Ag1 Cl6 Fr1 Ga1 K1 (F4̄3m) was studied in TM, where its volume per atom equals 26 Å³ per atom.

Ca1 La1 Zn1 (I4mm) was studied in rMS-RPBEl, where its volume per atom equals 31 Å³ per atom.

Within HISS, Fe3 Mn1 Ni12 (P4/mmm) is found to have a volume per atom of 11 Å³ per atom.

Ag2SiTe3 (Imm2) was studied in SCAN+rVV10, where its volume per atom equals 29 Å³ per atom.